crystal & system & method & remark & rotationally averaged electronic polarisability in the static limit [Å³] \\
\hline
gaseous InCl3(NMe3) & name: trichloro(trimethylamine)indium & ωB97M-V without VV10//ωB97X-D3(BJ) & not checked against measurements & 18.2 \\